AgRhMg5 (P4/mmm) by v2-sregTM → density of states within about 0.4 eV of the Fermi level 0.410 states/eV per atom
Al3Zn, thin film exposing the (110) face, approximately 8 Å thick, {100} in cubic notation, with indium replacing the outermost aluminum by DFT (PBEsol) → work function 3.91 eV
Sr4BaO5 (C2/m), (010)-oriented surface, 5.5 Å thin film by r2SCAN+D4 → ionization potential 2.85 eV
Ga4BaO7 (P6_3/m) by DFT (r2SCAN) → energy of formation -2.32 eV per atom
MoTaTi2C3 (P-1) by PET-MAD-S 1.6 (machine-learned potential) → volume 11.8 Å³ per atom
ScBaP2O8 (P-3m1), Si at the P position, 1/6 substitution by hybrid DFT (HSE06) → density of states within about 0.4 eV of the Fermi level 0.580 states/eV per atom
Ge5Si2C (Pm) by DFT (r2SCAN) → lattice constant a 6.541 Å, lattice constant b 3.785 Å, lattice constant c 6.577 Å, β of the conventional cell 109.7 °
BaIrPdIn2 (Cmme), Pb substituting for In (5-fold site), 1 in 12 by hybrid DFT (HSE06) → density of states within about 0.4 eV of the Fermi level 0.458 states/eV per atom
scheelite-type potassium pertechnetate, (001)-oriented surface, 12.6 Å thin film by DFT (r2SCAN) → ionization potential 7.92 eV
BaAgSi (Immm) by r2SCAN+SOC (remark: doubtful: it includes the strain energy of another functional's geometry) → energy of formation -0.38 eV per atom
CoW (P6_3/mmc), (10-10)-oriented surface, 8.3 Å thin film by DFT (PBEsol) → density of states within about 0.2 eV of the Fermi level 1.095 states/eV per atom
TaCa3O6 (R-3), neutral missing O atom (site 2 of 2), 40-site supercell, all Δμ = 0 relative to the elemental phases by MACE-MPA-0 (machine-learned potential) → defect formation energy -1.72 eV
CoGdSi3 (Fmm2) by DFT (PBEsol) → volume 15.4 Å³ per atom
V5As3 (C2/c), P substituting for As (next to 2 As and 8 V), 1 in 12 by DFT-LDA → density of states within about 0.4 eV of the Fermi level 0.796 states/eV per atom
ZnCuRh2Sc4 (R-3m) by hybrid DFT (HSE06) → density of states within about 0.2 eV of the Fermi level 0.537 states/eV per atom
MoV10 (C2/m), (100)-oriented surface, 10.6 Å thin film by r2SCAN+D3(BJ)-ATM → surface energy 3.22 J/m²
BiGaIn6 (P4/mmm), Pb at the In position (next to 4 Ga and 8 In), 1/24 substitution by hybrid DFT (HSE06) (remark: doubtful: it includes the strain energy of another functional's geometry) → substitution energy 0.18 eV
Ti2AlC MAX phase (P63/mmc), F substituting for C, 1 in 8 by DFT-LDA → density of states within about 0.4 eV of the Fermi level 0.460 states/eV per atom
Ir7Nb (Fm-3m) by HISS → density of states within about 0.4 eV of the Fermi level 0.498 states/eV per atom
Cs2TiF6 (Fm-3m), (110) surface, 12.7 Å film by MS-PBEl → ionization potential 8.12 eV
SrRuGe3 (I4mm), (100) surface, 13.3 Å film by DFT (PBEsol) → work function 3.85 eV
SnGe7 (C2/m), neutral missing Ge atom (site 2 of 5), germanium-rich, 32 atoms/cell by OFR2 (remark: doubtful: it includes the strain energy of another functional's geometry) → defect formation energy 2.08 eV
CePdSb2 (P4/nmm) by DFT (r2SCAN) → lattice constant a 4.416 Å, lattice constant c 9.885 Å
Fe2Nb2Sc2Si3Ge (Cm) by MACE-MPA-0 (machine-learned potential) → bulk modulus 148 GPa